Calculated properties

r2SCAN+rVV10 predicts that orthorhombic CaTb₂Se₄ (space group Pnma) has a volume of 26.7 Å³/atom.
DFT-r2SCAN gives orthorhombic Ho₂Os₂Al (space group Immm) an energy above competing phases of 28 meV/atom.
r2SCAN+rVV10 gives orthorhombic RbDyMgSe₃ (space group Cmcm) a bulk modulus of 27 GPa.
DFT-r2SCAN predicts that monoclinic CuV₂Te₄ (space group Pm) has a volume of 25.1 Å³/atom.
DFT-r2SCAN predicts that the (110) surface of antiperovskite Ca3SnO (space group Pm-3m) (remark: on (110), N next to Ca, H to O) has an energy of NH3's fragments side by side in r2SCAN of -0.75 eV.
Experimentally, MgCl2 (R-3m) has a cohesive energy of 246.88 kcal/mol (single crystal, atomization enthalpy at 298.15 K). Experimentally, MgCl2 (rhombohedral, R-3m) has a density of 2.32 g/cm³. DFT-r2SCAN gives CdCl2-type MgCl₂ (non-spin-polarized) a density of 2.26 g/cm³ and a cohesive energy of 3.60 eV/atom.
DFT-r2SCAN gives rhombohedral RhPd₇ (space group R-3m) a formation energy of 0.02 eV/atom.
r2SCAN+U+rVV10 predicts that the (1 0 1) monoclinic MgCoO₂ surface (space group P2₁/m) has an ionization potential of 4.61 eV.